DFT results

Calculations on SrAgAuSiTe3Se (P1) with DFT-r2SCAN (remark: doubtful: the cell and its end members may not have kept one structure) yield a ΔE_mix vs. P1 SrAg2SiTe3Se and P1 SrAu2SiTe3Se of -2.045 meV atom⁻¹.